DFT results

With r2SCAN shifted to the HSE06 gap, we obtain for RaPb3F8 in I4/mmm a direct absorption edge (α = 1 μm⁻¹) of 5.97 eV, a calculated excess of the optical onset over the energy gap of 0.26 eV, a direct absorption edge (α = 10 μm⁻¹) of 6.18 eV, a 589 nm absorption coefficient due to k-conserving transitions of 0.00 per μm and an ideal PCE at 0.5 μm absorber thickness (direct transitions only) of 0.0 %.
With r2SCAN+U, we obtain for monoclinic PuTl2Rb3O6 in C2/m, monoclinic a Pu spin moment magnitude (with SOC) of 1.13 μB.
Calculations on rhombohedral Sn4Li5Na2 in R-3m, rhombohedral with DFT-r2SCAN (remark: metallic, and in good metals electrons carry most of the heat) yield a K/G of 2.16, a longitudinal wave velocity of 3.34 km s⁻¹, a shear sound velocity of 1.79 km s⁻¹, a Debye velocity of 2.00 km s⁻¹, a Debye temperature θ_D of 208 K and a minimum lattice thermal conductivity of 0.47 W/m·K.
With DFT-HSE06, we obtain for tetragonal CrRbF3 perovskite a calculated minimum direct band gap of 4.00 eV.